ZnPt2Ge2, film with its surfaces parallel to the (11-20) planes, roughly 9 angstroms thick, using the ordered phase's crystallographic axes, outermost platinum atoms replaced by silver
functional: DFT-r2SCAN
near-Fermi-level density of states (DOS, window half-width ≈ 0.2 eV): 0.382 states/eV per atom

Rh5Ta4, film with its surfaces parallel to the (100) planes, thickness ≈ 8 Å, indexed as {110} in the underlying cubic cell, Cu substituted for the outermost Rh
functional: DFT-PBEsol
near-Fermi-level density of states (DOS, window half-width ≈ 0.2 eV): 0.784 states/eV per atom

Ni4Pt2Co3 (C2/m), (100) slab, thickness t = 11.4 Å
functional: HISS
remark: doubtful: the cells may be in different spin or electronic states, so their differences needn't come from the stated change
near-Fermi-level density of states (DOS, window half-width ≈ 0.2 eV): 0.221 states/eV per atom
electron spin polarization in an energy window around EF: -10.48 %
highest spin magnetic moment among all atomic sites: 2.477 μB

Fe3Pt2, (001) film, about 9 Å thick ({100} on the underlying cubic axes), with Co for the outermost Fe
functional: MVS
near-Fermi-level density of states (DOS, window half-width ≈ 0.2 eV): 1.091 states/eV per atom
electron spin polarization in an energy window around EF: -74.28 %
highest spin magnetic moment among all atomic sites: 3.225 μB

Sn6Mg5Ca, film with its surfaces parallel to the (010) planes, film thickness ca. 14 Å, Miller indices {110} in the underlying tetragonal lattice, Ag substitution at the outermost Mg positions
functional: HSE03
remark: doubtful
near-Fermi-level density of states (DOS, window half-width ≈ 0.2 eV): 0.333 states/eV per atom

InPd3 (P63/mmc), (0001) slab, thickness t = 6.8 Å
functional: r2SCAN+rVV10
remark: doubtful
near-Fermi-level density of states (DOS, window half-width ≈ 0.2 eV): 0.723 states/eV per atom

Ni8PtV2 (C2/m), (100) slab, thickness t = 12.4 Å
functional: vdW-DF3-opt2
near-Fermi-level density of states (DOS, window half-width ≈ 0.2 eV): 1.154 states/eV per atom

CuCoRu (P-3m1)
functional: DFT-r2SCAN
near-Fermi-level density of states (DOS, window half-width ≈ 0.2 eV): 0.821 states/eV per atom
electron spin polarization in an energy window around EF: -17.75 %
highest spin magnetic moment among all atomic sites: 1.954 μB

Ni2Ga2Al, (11-20) film, about 8 Å thick (on the ordered crystal's own axes), with Sn for the outermost Al
functional: DFT-r2SCAN
near-Fermi-level density of states (DOS, window half-width ≈ 0.2 eV): 0.396 states/eV per atom

LaBaTe2 (R-3m)
functional: DFT-PBEsol
near-Fermi-level density of states (DOS, window half-width ≈ 0.2 eV): 0.503 states/eV per atom
avg. Fermi velocity vF: 5.051 10⁵ m/s
shear modulus (VRH average): 23.28 GPa
VRH Young's modulus: 59.61 GPa
C11: 74.53 GPa
C12: 22.46 GPa

Y3Ni2Si2 (Immm), (010) surface, 10.1 Å film
functional: optPBE-vdW
near-Fermi-level density of states (DOS, window half-width ≈ 0.2 eV): 1.023 states/eV per atom

GaPt2Mg4Ge (P-6m2), (11-20) slab, thickness t = 6.5 Å
functional: DFT-PBEsol
near-Fermi-level density of states (DOS, window half-width ≈ 0.2 eV): 0.422 states/eV per atom

PdTaTiHf (P4mm)
functional: DFT-r2SCAN
near-Fermi-level density of states (DOS, window half-width ≈ 0.2 eV): 0.846 states/eV per atom
avg. Fermi velocity vF: 4.078 10⁵ m/s

Al2AuTi3 (Cmmm), (010) slab, thickness t = 11.7 Å
functional: MS-PBEl
near-Fermi-level density of states (DOS, window half-width ≈ 0.2 eV): 1.145 states/eV per atom

MoTiSi (P-62m)
functional: DFT-PBEsol
near-Fermi-level density of states (DOS, window half-width ≈ 0.2 eV): 0.918 states/eV per atom
shear modulus (VRH average): 84.84 GPa
VRH Young's modulus: 222.7 GPa
C11: 324.3 GPa
C12: 153.9 GPa
C13: 141.0 GPa

Ga3PdIr2 (P4/mmm), (110) slab, thickness t = 4.1 Å
functional: DFT-HSE06
near-Fermi-level density of states (DOS, window half-width ≈ 0.2 eV): 0.610 states/eV per atom

CoNiCu2 (R3m), (11-20) surface, 3.7 Å film
functional: DFT (LDA)
near-Fermi-level density of states (DOS, window half-width ≈ 0.2 eV): 1.112 states/eV per atom
electron spin polarization in an energy window around EF: -69.59 %
highest spin magnetic moment among all atomic sites: 1.874 μB

Zr6C2O (Pnnm), (010) surface, 8.5 Å film
functional: DFT-PBEsol
near-Fermi-level density of states (DOS, window half-width ≈ 0.2 eV): 1.014 states/eV per atom

YGeBi (Cmcm)
functional: HISS
near-Fermi-level density of states (DOS, window half-width ≈ 0.2 eV): 0.279 states/eV per atom

InAgLaMg (F-43m)
functional: r2SCAN+SOC
near-Fermi-level density of states (DOS, window half-width ≈ 0.2 eV): 0.409 states/eV per atom
avg. Fermi velocity vF: 6.698 10⁵ m/s

SnNi2Zr (Fm-3m), (110) slab, thickness t = 8.8 Å
functional: DFT-r2SCAN
near-Fermi-level density of states (DOS, window half-width ≈ 0.2 eV): 0.735 states/eV per atom

NbTe2 (P63/mmc), freestanding sheet, 3-layer slab
functional: LDA (VWN)
near-Fermi-level density of states (DOS, window half-width ≈ 0.2 eV): 0.704 states/eV per atom

GaPt2SrGe (P4/nmm), (100) slab, thickness t = 4.3 Å
functional: DFT-r2SCAN
remark: doubtful
near-Fermi-level density of states (DOS, window half-width ≈ 0.2 eV): 0.419 states/eV per atom

AgInTiS3, (010) film, about 8 Å thick (on the ordered crystal's own axes), with Tl for the outermost In
functional: DFT-PBEsol
near-Fermi-level density of states (DOS, window half-width ≈ 0.2 eV): 0.159 states/eV per atom

NiPd2Sb6 (P-31m), (10-10) slab, thickness t = 22.9 Å
functional: DFT-r2SCAN
near-Fermi-level density of states (DOS, window half-width ≈ 0.2 eV): 0.471 states/eV per atom

L12 Ni3Si, (311) slab, thickness t = 6.3 Å
functional: DFT-r2SCAN
near-Fermi-level density of states (DOS, window half-width ≈ 0.2 eV): 0.902 states/eV per atom

Rh2SrAs2 (P21/c), (001) slab, thickness t = 4.2 Å
functional: DFT-HSE06
near-Fermi-level density of states (DOS, window half-width ≈ 0.2 eV): 0.709 states/eV per atom

Ni2WTiSi2 (P21/m), (100) slab, thickness t = 12.1 Å
functional: DFT-PBEsol
near-Fermi-level density of states (DOS, window half-width ≈ 0.2 eV): 0.699 states/eV per atom

Mo4W5Nb (P4/mmm), (110) slab, thickness t = 6.7 Å
functional: DFT-HSE06
near-Fermi-level density of states (DOS, window half-width ≈ 0.2 eV): 0.733 states/eV per atom

PtRu (R-3m), (11-20) slab, thickness t = 6.8 Å
functional: DFT-PBEsol
near-Fermi-level density of states (DOS, window half-width ≈ 0.2 eV): 1.622 states/eV per atom

Ti3B4 (Immm), (010) slab, thickness t = 6.5 Å
functional: DFT-r2SCAN
near-Fermi-level density of states (DOS, window half-width ≈ 0.2 eV): 0.652 states/eV per atom

CoSeS (P3m1), freestanding sheet, 1-layer slab
functional: TM
near-Fermi-level density of states (DOS, window half-width ≈ 0.2 eV): 0.553 states/eV per atom